compound & theory & remark & result \\
\hline
orthorhombic Ag$_2$BaSnS$_4$(001) covered by face-centered cubic Al(111) & r2SCAN+rVV10 & this method failed a lab check: work of separation & work of separation 0.655 J/m² \\
zircon-type HfSiO$_4$(101) covered by tetragonal HgCdTe$_2$(100) [zincblende (110)] & r2SCAN+rVV10 & - & work of separation 0.464 J/m²; shortest interatomic distance across the interface 2.35 Å; dipole-induced potential shift at the interface 0.343 eV \\
InSe(0001) [P6$_3$/mmc] covered by fluorite-type PtIn$_2$(111) & r2SCAN+rVV10 & this method failed a lab check: work of separation & work of separation 0.403 J/m² \\
cubic BaSnO$_3$(110) covered by cubic CdSe(110), lattice match 4 & r2SCAN+rVV10 & - & work of separation 0.533 J/m²; shortest interatomic distance across the interface 1.79 Å; dipole-induced potential shift at the interface -0.188 eV \\
Pm-3m NdCd(110) on Ibam Ba2ZnAs2(010) & r2SCAN+rVV10 & this method failed a lab check: work of separation & work of separation 0.876 J/m² \\
hexagonal La(0001) covered by rhombohedral B$_{13}$C$_2$(0001) & r2SCAN+rVV10 & - & work of separation 3.64 J/m²; shortest interatomic distance across the interface 2.49 Å; work function difference (film minus the substrate) 1.43 eV \\
SiC(110) [F$\bar{4}$3m] covered by tetragonal BaSe$_3$(100) & r2SCAN+rVV10 & - & work of separation 1.27 J/m²; shortest interatomic distance across the interface 2.03 Å; dipole-induced potential shift at the interface 0.307 eV \\
Fm-3m Cu(111) on I4/mmm K2UO4(001) & r2SCAN+rVV10 & this method failed a lab check: work of separation & work of separation 0.409 J/m² \\
Cmc21 Si2N2O(110) on P42/mnm Bi2MgO6(101), fit 2 & r2SCAN+rVV10 & - & work of separation 3.40 J/m²; shortest interatomic distance across the interface 1.45 Å; dipole-induced potential shift at the interface -0.757 eV \\
orthorhombic MoO$_3$(100) covered by cubic GaAs(110) & r2SCAN+rVV10 & - & work of separation 0.440 J/m²; shortest interatomic distance across the interface 1.99 Å; dipole-induced potential shift at the interface -1.45 eV \\
tetragonal BaTiO$_3$(210) covered by tetragonal BaTe$_3$(100), lattice match 2 & r2SCAN+rVV10 & - & work of separation 0.682 J/m²; shortest interatomic distance across the interface 2.57 Å; dipole-induced potential shift at the interface 1.21 eV \\
orthorhombic Ru$_2$Si(010) covered by rhombohedral Sb(0001) & r2SCAN+rVV10 & - & work of separation 1.74 J/m²; shortest interatomic distance across the interface 2.55 Å; work function difference (film minus the substrate) -0.789 eV \\
tetragonal GeO$_2$(100) covered by tetragonal SrS$_2$(112) & r2SCAN+rVV10 & - & work of separation 0.813 J/m²; shortest interatomic distance across the interface 2.38 Å; dipole-induced potential shift at the interface -1.65 eV \\
tetragonal CoGa$_3$(100) covered by trigonal PtSe$_2$(0001) & r2SCAN+rVV10 & - & work of separation 0.882 J/m²; shortest interatomic distance across the interface 2.30 Å; work function difference (film minus the substrate) 0.734 eV \\
P6/mmm TaB2(10-11) on Pm-3m LaZn(110) & r2SCAN+rVV10 & - & work of separation 2.54 J/m²; shortest interatomic distance across the interface 2.26 Å; work function difference (film minus the substrate) 1.42 eV \\
tetragonal Zr$_3$GeO$_8$(101) covered by trigonal SrMg$_2$Bi$_2$(10$\bar{1}$1), lattice match 2 & r2SCAN+rVV10 & - & work of separation 1.34 J/m²; shortest interatomic distance across the interface 1.95 Å; dipole-induced potential shift at the interface 0.859 eV \\